{"formula": "ordinary Zr–O bond in the vicinity of the interface of amorphous ZrO2 on amorphous Al2O3", "case": "1.3 Å into the amorphous ZrO2 from interface 1, total charge 0, reaction: Zr-O + H2 → Zr-H + H-O", "xc": "HISS", "remark": "one path at one site in one model; an end point may not be fully relaxed; the path dips below its end; not checked against measurements", "final-state energy relative to the isolated neutral site and gas-phase H2 [eV]": 0.69}